Calculated properties

compound & symmetry & functional & remark & result \\
\hline
monoclinic SbSe2 & #12 & r²SCAN+rVV10 & - & shear modulus G 14 GPa; Young's modulus 35 GPa \\
trigonal Pb19Ti6RuO14I36 & #143 & HSE & - & calculated E_gap 2.2 eV \\
tetragonal BaSnAs2(110) & #140 & r²SCAN+rVV10 & - & ionisation energy 2.2 eV \\
monoclinic HfZrTeSe3(001) & #12 & r²SCAN & - & ionisation energy 5.5 eV \\
CsRbPbS3 & P-1 & r²SCAN & - & magnetization M 0.0 μ_B/atom \\
tetragonal Sc2Pt2SnTe(100) & #115 & r²SCAN+rVV10 & may be polar & surface energy γ 1.5 J/m2 \\
monoclinic Ag2HgSiSe3S & #8 & r²SCAN+rVV10 & - & formation enthalpy -0.3 eV per atom \\
tetragonal RbAuO & #139 & r²SCAN & - & B0 31 GPa \\